First-principles data

DFT (r2SCAN) gives B_i^{0} in ordered Ca4Sb2.5P0.5 (I-4, No. 82) (28-atom cell) a density of states within about 0.4 eV of the Fermi level of 0.357 states/eV per atom. DFT (r2SCAN) gives Sn_Si (9-fold site) in BaRh6Si4 (P-6m2, No. 187) (8.33% Sn) a density of states within about 0.4 eV of the Fermi level of 0.354 states/eV per atom. hybrid DFT (HSE06) predicts that Fe_Co^{0} in FeCoGa (I4mm, No. 107) (27-atom cell) has a density of states within about 0.4 eV of the Fermi level of 0.325 states/eV per atom, a spin polarisation near the Fermi level of -43.45 %, a net spin moment of the cell of 41.99 μB and a largest spin moment on one atom of 3.070 μB. r²SCAN+D3(BJ)-ATM gives Ag_Pt (next to 6 Te) in Pt2Te3 (C2/m, No. 12) (1 in 12) a density of states within about 0.4 eV of the Fermi level of 0.387 states/eV per atom. DFT (PBEsol) predicts that Cu_Au (site 4 of 5) in MgAu14Al (P4/mmm, No. 123) (1 in 28) has a density of states within about 0.4 eV of the Fermi level of 0.317 states/eV per atom. DFT-LDA gives Nb2AuC (R-3m, No. 166) a density of states within about 0.4 eV of the Fermi level of 0.513 states/eV per atom. HISS gives MoB3 (R-3m, No. 166) a density of states within about 0.4 eV of the Fermi level of 0.078 states/eV per atom. DFT (r2SCAN) predicts that Hf_Sc (next to 2 Cu and 10 Ga) in Sc3Cu2Ga9 (C2/m, No. 12) (1 in 6) has a density of states within about 0.4 eV of the Fermi level of 0.305 states/eV per atom.